Computed values

| crystal | space group | case | functional | average volume per atom [Å^3/atom] |
|---|---|---|---|---|
| tetragonal IrRhAl₂ | No. 123 | - | GGA-PBEsol | 13.3 |
| SnWO5 | Pmn21 | at 9 GPa | SevenNet-l3i5 (machine-learned potential) | 13.9 |
| Ca2AsH | P-6m2 | at 6 GPa | optB88-vdW | 24.9 |
| Ba2SrTi3O9 | P-3m1 | -1% uniaxial strain along [11-20] | MACE-MPA-0 (machine-learned potential) | 12.8 |